With optB88-vdW//r2SCAN+rVV10, we obtain for the reaction Hf(NMe2)4 → C8H23HfN4* + H* (by C-H scission; Hf(NMe2)4 = tetrakis(dimethylamido)hafnium) at a full inhibitor layer of aniline (bound by aniline → C6H6N* + ½ H2; 3.4 per nm²), less one molecule per cell, on W-terminated WC(0001), bare (0.88 nm² of surface per supercell) (remark: not checked against measurements; crowded by its periodic images; the layer has a lower form) an Ea from the adsorbed state of 0.54 eV.

With transition-state theory on rev-vdW-DF2//r2SCAN+rVV10, we obtain for triisobutylaluminium adsorbed on a full inhibitor layer of (dimethylamino)trimethylsilane (bound by SiMe3(NMe2) + H* → SiC3H9* + C2H7N; 0.7 per nm²) on methylated amorphous SiO2 (a model of SiOCH), with 2.8 Si-CH3 and 1.4 OH per nm² (1.45 nm² cell, gas at 10 Pa) (remark: not checked against measurements; one patch of a glass that a learned potential made; the slab may have a lower form; with estimated vibrations) a log10(θ) at adsorption-desorption equilibrium for the intact molecule, 250 °C, reactions ignored of -8.6.